Simulation summary

| Formula | Symmetry | System | Functional | Result |
|---|---|---|---|---|
| HfSSnTe₃ | #6 | - | r²SCAN+D3(BJ) | energy of formation -0.72 eV per atom |
| Mo2Se3Te | P3m1 | neutral Se vacancy (site 3 of 3), under -1.5% of biaxial strain in the (0001) plane, 24-atom cell | PBE+D3(BJ) | calculated gap between filled and empty levels 0.187 eV |